Task: estimate the SevenNet-l3i5+D3(BJ) (machine-learned potential) result for a sheet of Bi2Te3 (two layers, parallel, Te over Bi).
Answer: binding energy of the two layers 0.362 J/m²

Task: estimate the PBE+D3 result for a 2D sheet of BiSbTe3 (two monolayers in the same orientation, tellurium above tellurium).
Answer: binding energy of the two layers 0.200 J/m²

Task: estimate the r2SCAN+rVV10 result for a sheet of PtSSe (two layers, turned 180°, Se over Se).
Answer: binding energy of the two layers 0.326 J/m²

Task: estimate the SevenNet-l3i5+D3(BJ) (machine-learned potential) result for a 2D sheet of MoSSe (double layer, interlayer rotation 180°, S at the Se top site).
Answer: binding energy of the two layers 0.403 J/m²

Task: estimate the PBE+D3(BJ) result for a 2D sheet of Sb2Se2Te (two monolayers in the same orientation, selenium above selenium).
Answer: binding energy of the two layers 0.227 J/m²

Task: estimate the PBE+D3(BJ) result for a 2D sheet of SbNbC2 (bilayer, 180° twist, Sb on top of Sb).
Answer: binding energy of the two layers 0.484 J/m²

Q: What does PET-MAD-S 1.6+D3(BJ) (machine-learned potential) give for a 2D sheet of tungsten disulfide (WS2) (bilayer, parallel stacking, S over W)?
A: The binding energy of the two layers is 0.479 J/m².

Task: estimate the PET-OMat-S+D3(BJ) (machine-learned potential) result for a sheet of InGaSSe (two layers, parallel, Se over a hollow).
Answer: binding energy of the two layers 0.298 J/m²

Q: What does r2SCAN+rVV10 give for a sheet of MoSTe (two layers, turned 180°, Te over Mo)?
A: The binding energy of the two layers is 0.365 J/m².

Task: estimate the PET-OMAD-S+D3(BJ) (machine-learned potential) result for a 2D sheet of lead iodide (PbI2) (180°-twisted bilayer with I directly above non-interfacial I).
Answer: binding energy of the two layers 0.323 J/m²

Task: estimate the DFT (LDA) result for a sheet of Bi2Se3 (two layers, parallel, Se over Bi).
Answer: binding energy of the two layers 0.203 J/m²

Q: What does PBEsol+D3 give for a sheet of SnSSe (two layers, turned 180°, Se over Se)?
A: The binding energy of the two layers is 0.349 J/m².